{"compound": "amorphous Si3N4 with 4.3 F and 4.3 NH per nm²", "system": "surface Si atom (bonded to 3 N, and to F of the adsorbate; 2.1 Å below the adsorbate-free surface's top heavy atom) beside reacted WF6 (split into F5W (on N) and F (on Si)), coverage 0.86 per nm²", "method": "r2SCAN+rVV10", "remark": "one small patch, and a learned potential made the glass; the surface is metastable, as it has a lower form; other products may be lower", "shortest Si-N bond distance [Å]": 1.70, "largest bond length d(Si–N) [Å]": 1.71, "d(Si–F_ads) [Å]": 1.60}